With r²SCAN+rVV10, we obtain for Pb adatom on free-standing single-layer hexagonal BN with a four-atom vacancy (one N plus its three nearest neighbours) whose 6 rim atoms are singly H-terminated (adsorbed state, relaxed) a QTAIM charge of Pb of 0.01 e, a Pb magnetic moment (Hirshfeld) of 1.70 μ_B, a total spin magnetic moment of 2 μ_B and a shortest Pb–N distance d$_{min}$ of 2.69 Å.